[r²SCAN+rVV10] Mn3Sb2 in P-4m2: net magnetic moment = 1.00 μB/atom
[DFT-r2SCAN] LiLa2AuO6 in No. 148: formation energy = -2.29 eV/atom
[r²SCAN+rVV10] NaAgFe2Se4 in No. 82: net magnetic moment = 0.00 μB/atom
[DFT-PBE] LiScIrSb in F-43m: formation energy = -0.79 eV/atom